First-principles data

## reaction Ni(CH2CHCH2)(Cp)* → Ni(cyclo[CCHCHCHCH])(CH2CHCH2)* + H* on Al/Ni-terminated NiAl(110) precovered with 22.4 Ni per nm², cell cross-section 0.94 nm^2
harmonic transition-state theory on rev-vdW-DF2 results
remark: this method missed its lab check on clean surfaces' barriers; the barrier may be too high, as the path starts above the reactants' lowest state; only an estimate, as no saddle converged; may be too fast, as any rise to the separated fragments isn't counted
base-10 logarithm of the reactive sticking coefficient at 300 °C: 0.0